Simulation summary

| Compound | Case | Functional | Nearest nonbonded approach of adsorbate N to surface H [Å] | Largest change in Zr-C bond length on adsorption [Å] | Largest change in C-H bond length on adsorption [Å] | Largest change in Zr-N bond length on adsorption [Å] |
|---|---|---|---|---|---|---|
| ZrCp(NMe2)3 adsorbed on Si(100)-(2×1), with one H on each dimer atom | coverage 0.85 per nm², intact | r²SCAN+rVV10 | 2.47 | -0.017 | 0.012 | 0.011 |